DFT results

intermetallic LaAl₄ (I4/mmm) by r2SCAN meta-GGA -> mean Bader charge on lanthanum atoms 1.33 e, mean Bader charge on aluminum atoms -0.33 e
Ni₆GaGe (nickel gallium germanide) (P4/mmm) by r2SCAN meta-GGA -> mean Bader charge on nickel atoms -0.11 e, mean Bader charge on gallium atoms 0.46 e, mean Bader charge on germanium atoms 0.22 e
K3Pu3SbSe8 (R-3m) by r2SCAN+rVV10 -> mean Bader charge on potassium atoms 0.81 e, mean Bader charge on plutonium atoms 1.78 e, mean Bader charge on antimony atoms 1.07 e, mean Bader charge on selenium atoms -1.11 e
Zr3ZnIn (P21/m) by r2SCAN meta-GGA -> mean Bader charge on zirconium atoms 0.79 e, mean Bader charge on zinc atoms -1.07 e, mean Bader charge on indium atoms -1.30 e
Ag₆CuF₁₂ (silver copper fluoride) (P1̄) by r2SCAN+U -> mean Bader charge on silver atoms 1.12 e, mean Bader charge on copper atoms 1.49 e, mean Bader charge on fluorine atoms -0.69 e
UFr₂Te₃O₁₂ (R3̄m) by r2SCAN meta-GGA -> mean Bader charge on francium atoms 0.92 e, mean Bader charge on uranium atoms 2.84 e, mean Bader charge on tellurium atoms 3.33 e, mean Bader charge on oxygen atoms -1.22 e
IrSe₂F (R3m) by r2SCAN+rVV10 -> mean Bader charge on iridium atoms 0.22 e, mean Bader charge on selenium atoms 0.20 e, mean Bader charge on fluorine atoms -0.62 e
Na₂Sc₂TcO₆ (sodium scandium technetium oxide) (C2/m) by r2SCAN meta-GGA -> mean Bader charge on sodium atoms 0.88 e, mean Bader charge on scandium atoms 2.06 e, mean Bader charge on technetium atoms 2.02 e, mean Bader charge on oxygen atoms -1.32 e